DFT results

HSE06 predicts that B on C's site next to B on C's site in 3C-SiC (space group F-43m) (3C polytype, charge +1, spin 1/2, about Cs symmetry, nucleus: B with 4 Si at 1.94 to 2.14 Å, part of the defect and with the most spin, mean of 2 alike) (remark: probably depends on the cell's size; in a test radical the isotropic part was over 25% off the all-electron value) has an a_iso(¹¹B) of 7.70 MHz and a ¹¹B anisotropic hyperfine constant b (A∥ = a + 2b) of 9.84 MHz. HSE06 predicts that a N vacancy next to B on the N site in h-boron nitride (at the measured lattice, charge 0, spin 1/2, about Cs symmetry, nucleus: B with 2 N at 1.39 to 1.40 Å, 2.71 Å from the atom with the most spin) (remark: in a test radical the isotropic part was over 25% off the all-electron value) has an a_iso(¹¹B) of -7.24 MHz and a ¹¹B anisotropic hyperfine constant b (A∥ = a + 2b) of 0.61 MHz.